Calculated properties

C7H5ClO2Ru in P21/c, No. 14; r2SCAN+rVV10 shifted to the HSE06 gap; threshold energy for direct absorption of 1 per micrometer: 4.09 eV; calculated optical absorption onset relative to E_g: 0.03 eV; threshold energy for direct absorption of 10 per micrometer: 4.84 eV; α_dir(589 nm): 0.00 per μm; ideal solar cell efficiency for a 0.5 μm thick absorber with direct absorption only: 0.0 %
KPb2LaCl8 in Pmmm; r2SCAN+rVV10 shifted to the HSE06 gap; threshold energy for direct absorption of 1 per micrometer: 4.78 eV; calculated optical absorption onset relative to E_g: 0.44 eV; threshold energy for direct absorption of 10 per micrometer: 5.10 eV; α_dir(589 nm): 0.00 per μm; ideal solar cell efficiency for a 0.5 μm thick absorber with direct absorption only: 0.0 %
KPu(SO4)2 in P-1, No. 2; r2SCAN shifted to the HSE06 gap; threshold energy for direct absorption of 1 per micrometer: 3.59 eV; calculated optical absorption onset relative to E_g: 0.01 eV; threshold energy for direct absorption of 10 per micrometer: 7.02 eV; α_dir(589 nm): 0.00 per μm; ideal solar cell efficiency for a 0.5 μm thick absorber with direct absorption only: 0.7 %
Rb3Cd2NiF9 in P-3m1; r2SCAN+U shifted to the HSE06 gap; threshold energy for direct absorption of 1 per micrometer: 6.21 eV; calculated optical absorption onset relative to E_g: 0.97 eV; threshold energy for direct absorption of 10 per micrometer: 7.09 eV; α_dir(589 nm): 0.00 per μm; ideal solar cell efficiency for a 0.5 μm thick absorber with direct absorption only: 0.0 %
Pb5I2F8 in R3m, No. 160; r2SCAN+rVV10 shifted to the HSE06 gap; threshold energy for direct absorption of 1 per micrometer: 4.52 eV; calculated optical absorption onset relative to E_g: 0.79 eV; threshold energy for direct absorption of 10 per micrometer: 4.58 eV; α_dir(589 nm): 0.00 per μm; ideal solar cell efficiency for a 0.5 μm thick absorber with direct absorption only: 0.0 %
AlCl2F in Immm; r2SCAN+rVV10 shifted to the HSE06 gap; threshold energy for direct absorption of 1 per micrometer: 7.43 eV; calculated optical absorption onset relative to E_g: 0.54 eV; threshold energy for direct absorption of 10 per micrometer: 8.00 eV; α_dir(589 nm): 0.00 per μm; ideal solar cell efficiency for a 0.5 μm thick absorber with direct absorption only: 0.0 %
BiHfSbO6 in P-31c, No. 163; r2SCAN shifted to the HSE06 gap with spin–orbit coupling; threshold energy for direct absorption of 1 per micrometer: 3.34 eV; calculated optical absorption onset relative to E_g: 0.15 eV; threshold energy for direct absorption of 10 per micrometer: 4.05 eV; α_dir(589 nm): 0.00 per μm; ideal solar cell efficiency for a 0.5 μm thick absorber with direct absorption only: 2.0 %
Nd2Cu(SO4)2(TeO3)2 in P-1; r2SCAN shifted to the HSE06 gap (remark: 4f levels left out); threshold energy for direct absorption of 1 per micrometer: 4.63 eV; calculated optical absorption onset relative to E_g: 0.26 eV; threshold energy for direct absorption of 10 per micrometer: 4.68 eV; α_dir(589 nm): 0.00 per μm; ideal solar cell efficiency for a 0.5 μm thick absorber with direct absorption only: 0.0 %
NaCa2ScBr8 in P2/m; r2SCAN+rVV10 shifted to the HSE06 gap; threshold energy for direct absorption of 1 per micrometer: 4.43 eV; calculated optical absorption onset relative to E_g: 0.07 eV; threshold energy for direct absorption of 10 per micrometer: 4.55 eV; α_dir(589 nm): 0.00 per μm; ideal solar cell efficiency for a 0.5 μm thick absorber with direct absorption only: 0.0 %
MnGa2Br4Cl4 in C2/m, No. 12; r2SCAN+U+rVV10 shifted to the HSE06 gap; threshold energy for direct absorption of 1 per micrometer: 4.69 eV; calculated optical absorption onset relative to E_g: 0.22 eV; threshold energy for direct absorption of 10 per micrometer: 5.33 eV; α_dir(589 nm): 0.00 per μm; ideal solar cell efficiency for a 0.5 μm thick absorber with direct absorption only: 0.0 %
rutile zinc difluoride in P42/mnm, No. 136; r2SCAN shifted to the HSE06 gap; threshold energy for direct absorption of 1 per micrometer: 7.21 eV; calculated optical absorption onset relative to E_g: 1.05 eV; threshold energy for direct absorption of 10 per micrometer: 8.09 eV; α_dir(589 nm): 0.00 per μm; ideal solar cell efficiency for a 0.5 μm thick absorber with direct absorption only: 0.0 %
Ba2PrUO6 in I4/m, No. 87; r2SCAN+U shifted to the HSE06 gap (remark: 4f levels left out); threshold energy for direct absorption of 1 per micrometer: 5.45 eV; calculated optical absorption onset relative to E_g: 1.56 eV; threshold energy for direct absorption of 10 per micrometer: 5.73 eV; α_dir(589 nm): 0.00 per μm; ideal solar cell efficiency for a 0.5 μm thick absorber with direct absorption only: 0.0 %
InGa2AlO6 in C2/c; r2SCAN shifted to the HSE06 gap; threshold energy for direct absorption of 1 per micrometer: 3.99 eV; calculated optical absorption onset relative to E_g: 0.15 eV; threshold energy for direct absorption of 10 per micrometer: 5.35 eV; α_dir(589 nm): 0.00 per μm; ideal solar cell efficiency for a 0.5 μm thick absorber with direct absorption only: 0.1 %
FrNd(SO4)2 in P-3, No. 147; r2SCAN shifted to the HSE06 gap (remark: 4f levels left out); threshold energy for direct absorption of 1 per micrometer: 7.15 eV; calculated optical absorption onset relative to E_g: 0.02 eV; threshold energy for direct absorption of 10 per micrometer: 7.27 eV; α_dir(589 nm): 0.00 per μm; ideal solar cell efficiency for a 0.5 μm thick absorber with direct absorption only: 0.0 %
YICl2 in C2/m, No. 12; r2SCAN+rVV10 shifted to the HSE06 gap; threshold energy for direct absorption of 1 per micrometer: 4.65 eV; calculated optical absorption onset relative to E_g: 0.27 eV; threshold energy for direct absorption of 10 per micrometer: 4.73 eV; α_dir(589 nm): 0.00 per μm; ideal solar cell efficiency for a 0.5 μm thick absorber with direct absorption only: 0.0 %
disilver hydrogen phosphate (Ag2HPO4) in P3112, No. 151; r2SCAN shifted to the HSE06 gap; threshold energy for direct absorption of 1 per micrometer: 3.58 eV; calculated optical absorption onset relative to E_g: 0.65 eV; threshold energy for direct absorption of 10 per micrometer: 4.34 eV; α_dir(589 nm): 0.00 per μm; ideal solar cell efficiency for a 0.5 μm thick absorber with direct absorption only: 1.2 %